First-principles data

Task: estimate the r²SCAN result for Mg$_2$CdHgS$_3$Se in #6.
Answer: mean electron effective mass 0.19 m_e

Task: estimate the HSE result for Cu2HgGeS2Se2 in Fmm2.
Answer: mean electron effective mass 0.11 m_e

Task: estimate the r2SCAN+rVV10 result for CdTiBr$_6$ in #148.
Answer: mean electron effective mass 1.31 m_e

Task: estimate the r²SCAN result for BSiPN4 in R3.
Answer: mean electron effective mass 1.56 m_e

Q: What does WC give for PbLaKSeTe$_2$ in #63 (remark: doubtful)?
A: The mean electron effective mass is 1.24 m_e.

Task: estimate the r²SCAN result for NaSrIrH$_6$ in #216.
Answer: mean electron effective mass 0.53 m_e

Task: estimate the sX-LDA result for RbMgAsBr3Cl3 in P1.
Answer: mean electron effective mass 1.00 m_e

Task: estimate the LDA result for CsRbCaI$_4$ in #107.
Answer: mean electron effective mass 0.53 m_e